Calculated properties

Compound, Symmetry, Functional, Volume [Å³/atom]
tetragonal GeLi2Te4Zn, I-4, HISS+SOC, 29.6
orthorhombic Co4Ni, Immm, r2SCAN+rVV10, 10.6
trigonal C4Si3Ta, P3m1, PBEsol, 11.2
Mg5ZnO6, P4/mmm, PBEsol, 9.4